Calculated properties

InAl3P4 (No. 215), tungsten on the aluminum site (W_Al), alloy with ordered site occupancies by DD-RSH-CAM => distance from the W atom to its nearest neighbour, P (charge +2) 2.34 Å, displacement of the W atom from the lattice site (charge +2) 0.02 Å, distance from the W atom to its nearest neighbour, P (charge +1) 2.38 Å, displacement of the W atom from the lattice site (charge +1) 0.01 Å, distance from the W atom to its nearest neighbour, P (charge 0) 2.41 Å, displacement of the W atom from the lattice site (charge 0) 0.01 Å